Q: What does r²SCAN give for a freestanding (100) thin film (t = 1.1 nm) of CoSi (P2₁3) (20 at. layers, each face Co/Si-term. and cut 0.87 Å above next Co/Si layer, ordered O(ads) on top face, 5.2 at./nm², T = 300 K, I ∥ lower-conductance in-plane <100>) (remark: not checked against measurements; magnetic here, unlike the bulk, perhaps spuriously)?
A: The width-normalised Sharvin conductance GSh/W is 2.08 G₀/nm, the ballistic conductance per unit cross-sectional area is 0.147 ×10¹⁵ S/m², the area-normalized ballistic conductance relative to bulk is 2.23, the σ/σ_bulk in the constant relaxation time approximation with τ = τ_bulk is 1.98 and the percentage of ballistic conductance carried by majority-spin electrons is 57 %.

Q: What does DD-r²SCAN give for the point defect Cu_Hf in monoclinic HfO₂ (P2₁/c) (total magnetic moment 2 μB for q = -1 and 1 μB for q = -2, metastable configuration at q = -1) (remark: such values missed their lab check)?
A: The vertical emission energy for recombination of a conduction band electron with the defect in charge state -1 is 3.31 eV and the E_abs for electron photoemission to the conduction band from q = -2 (vertical) is 6.07 eV.